## bare RuAl(110), surface Al atom (bonded to 6 Ru and 3 Al, and to S of the adsorbate; 0.2 Å below the adsorbate-free surface's top heavy atom) beside intact adsorbed thiophene, coverage 1.00 per nm²
r2SCAN+rVV10 results
remark: at best metastable, as a reacted form is lower
minimum Al–Ru bond length: 2.39 Å
longest Al–Ru bond length: 2.64 Å
length of the shortest aluminum–aluminum bond: 2.75 Å
maximum bond distance r_max(Al–Al): 2.97 Å
interatomic distance of the Al-S bond (substrate to adsorbate): 2.45 Å